| formula | space group | theory | result |
|---|---|---|---|
| K3LaY2Se6 | C2/m | r2SCAN+rVV10 | dNN(Y–Se) 2.89 Å; dNN(La–Se) 3.00 Å; dNN(K–Se) 3.23 Å |
| Au5Zn4Ga | #123 | r2SCAN | energy width ΔE of the hyperbolic window 0.00 eV; mean interband ε″ (800–2500 nm) 31 |
| Np2NCl3 | #12 | r2SCAN | calculated bandgap energy 0.74 eV |
| Ba3InS4Cl | #140 | r2SCAN+rVV10 | Pugh's ratio B/G 1.71; vl 4.13 km/s; speed of sound (transverse waves) 2.37 km/s; average sound speed v_avg 2.63 km/s; characteristic Debye temperature Θ 258 K; κph,min 0.54 W/m-K |
| K3AgCr2O8 | #164 | r2SCAN | mean net atomic charge of K from Bader analysis 0.88 e; mean net atomic charge of Ag from Bader analysis 0.83 e; mean net atomic charge of Cr from Bader analysis 2.16 e; mean net atomic charge of O from Bader analysis -0.97 e |
| CaYRu2Si4 | #6 | r2SCAN | C11 234 GPa; C12 94.9 GPa; C13 69.5 GPa; C22 180 GPa; C23 92.1 GPa; C33 222 GPa |
| NaPbMnO4 | #74 | r2SCAN+U shifted to the HSE06 gap | calculated absorption edge offset above Eg 0.91 eV; absorption threshold for vertical transitions at α = 10 μm⁻¹ 3.85 eV; direct absorption coefficient at 589 nm 0.090 per μm; ideal solar cell efficiency for a 0.5 μm thick absorber with direct absorption only 7.3 % |
| C16H12AgClN2O4S | P-1 | r2SCAN+rVV10 | mean net atomic charge of Ag from Bader analysis 0.66 e; mean net atomic charge of C from Bader analysis 0.11 e; mean net atomic charge of O from Bader analysis -1.04 e; mean net atomic charge of N from Bader analysis -1.32 e; mean net atomic charge of H from Bader analysis 0.09 e; mean net atomic charge of S from Bader analysis 0.01 e |